Computed values

Within r2SCAN+rVV10, Fm-3m Pt(110) on I41/amd Mg2NF(101), fit 3 (remark: this method failed a lab check: work of separation) is found to have a work per unit area to separate the interface into two free surfaces of 1.70 J/m².
Within r2SCAN+rVV10 with HSE06 band edges, the cubic SrO(100)/chalcopyrite CuBS₂(101) heterointerface is found to have a valence band offset E_v(SrO) − E_v(CuBS₂) of -1.02 eV and a conduction band offset E_c(SrO) − E_c(CuBS₂) of 1.02 eV.